- V₅Al₂ (C2/m, No. 12), (001) surface, 13.2 Å thick film: HSE work function 3.53 eV
- MnV₂S₆ (C2/m, No. 12), 2D slab, 1L nanosheet: r2SCAN+D3(BJ) (remark: doubtful) work function 5.57 eV
- In₂AlSb₃ (Pmmn, No. 59), (100) surface, 7.5 Å thick film: GGA-PBEsol (remark: doubtful) work function 4.13 eV
- GdHg (Pm-3m), (110) surface, 13.1 Å film: r²SCAN work function 3.44 eV
- half-Heusler ScPtSn, (110) surface, 6.7 Å thick film: GGA-PBEsol work function 4.03 eV
- V₃W₂Mo₃ (Immm, No. 71), (100) surface, 6.1 Å thick film: HISS work function 4.09 eV
- Ti₄AlSiC₂ (P-6m2, No. 187), (11-20) surface, 6.1 Å thick film: HSE work function 3.05 eV
- Mn₂Fe₃Al₄, film, in (10-10) orientation,, thickness ≈ 14 Å, indices referred to the ordered cell, In substituted for the outermost Al: r²SCAN (remark: doubtful) work function 4.45 eV
- NbSiSb (P4/nmm, No. 129), (100) surface, 7.3 Å thick film: TASK work function 3.93 eV
- TaGeSb, film, in (100) orientation,, film thickness ~7 Å, plane indexed on the ordered lattice: r²SCAN work function 4.45 eV
- Al, film, in (10-11) orientation,, thickness of about 11 Å, with substitution of the outermost Al by Cu: BEEF-vdW work function 4.49 eV
- BaPd2Ga (P63/mmc), (10-10) surface, 3.8 Å film: GGA-PBEsol work function 2.75 eV